Simulation summary

Task: estimate the HSE06 result for Cr2Zr2SiO12 (space group C2/c).
Answer: theoretical smallest direct band-gap energy E_g,dir 3.17 eV

Q: What does r2SCAN give for a (101) slab of kesterite Cu₂ZnSiTe₄?
A: The γ_surf is 0.39 J/m².

Task: estimate the r²SCAN+rVV10 result for a (001) slab of monoclinic Nb₂WO₈ (space group P2₁/m).
Answer: ionisation energy 8.61 eV

Task: estimate the r2SCAN result for a (102) slab of tetragonal Ta₂Os (space group I4/mmm).
Answer: γ_surf 2.86 J/m²

Q: What does r²SCAN+rVV10 give for triclinic HgVO₃ (space group P1̄)?
A: The shear modulus μ is 25 GPa and the E-modulus is 67 GPa.

Task: estimate the r2SCAN result for orthorhombic Sr₃GeO₄(O₂) (space group Pbcn).
Answer: theoretical energy gap 4.13 eV

Task: estimate the r2SCAN result for a (001) slab of orthorhombic YInAl₂O₆ (space group Pmn2₁).
Answer: γ_surf 1.66 J/m²

Task: estimate the r2SCAN result for monoclinic Zn₂InAlAs₂S₂ (space group P2₁).
Answer: theoretical density 4.49 g/cm³, energy above the lowest-energy combination of other phases 42 meV/atom and crystal binding energy relative to isolated atoms 3.28 eV atom⁻¹

Task: estimate the r2SCAN result for orthorhombic CoGa₂Al (space group Cmcm).
Answer: average energy of a set of vacancies 0.76 eV

Q: What does r2SCAN give for tetragonal CsLaRu₄As₄ (space group P4mm) (remark: the magnetic order is undecided)?
A: The largest site-resolved magnetic moment is 0.35 μ_B, the saturation magnetisation μ_0M_s is 0.00 T, the magnitude of the spin polarization at the Fermi level is 0.00 % and the energy gain of the FM state over the most stable alternative spin configuration is -2 meV per magnetic atom.

Q: What does r2SCAN give for a (101) slab of monoclinic SrMgCdP₂ (space group P2₁/m)?
A: The γ_surf is 0.76 J/m².

Task: estimate the HSE06 result for cubic Ca₃Lu₂Ge₃O₁₂ (space group Ia3̄d).
Answer: theoretical energy gap 5.16 eV